Calculated properties

Calculations on CaMo2O4 (space group Pmmn) with r²SCAN+U yield an electron mass (along b) of 0.81 m_e, an electron mass (along a) of 1.1 m_e and an electron mass (along c) of 1.5 m_e.
With DFT (r2SCAN), we obtain for FrPdIO6 (space group P312) an electron mass (in the ab plane) of 2.1 m_e and an electron mass (along c) of 11 m_e.